- Ti4CoHg3 (P4/mmm): HSE12 calculated band gap 0.00 eV
- NaLi2Rh3S6 (R-3), uniaxially strained by +1.6% along [0001]: DFT-HSE06 (remark: doubtful: the k-points may have missed a band edge, or a crossing of bands) calculated band gap 2.13 eV
- MoF6 (P-31m), at the lattice parameters of ReF6: HSE06+D3(BJ) calculated band gap 5.77 eV
- RbMnBi (P4/nmm): rev-vdW-DF2 calculated band gap 0.48 eV
- Rb2PbSe2O8 (R-3m): evGW0@r²SCAN calculated band gap 6.53 eV
- Ba2IrPtIn4 (Amm2): DFT-PBEsol calculated band gap 0.00 eV
- Mo2Ru7Co3 (Pm): DFT-r2SCAN calculated band gap 0.00 eV
- Cd4Mg3ZnS2Te6 (Cm), shear strain of +4.5% between the [010] and [100] directions: GLLB-SC calculated band gap 1.96 eV